First-principles data

RPBE predicts that the (130) surface of Cr3GeC in Cmcm has a RPBE ΔE_ads(*H) of -0.58 eV.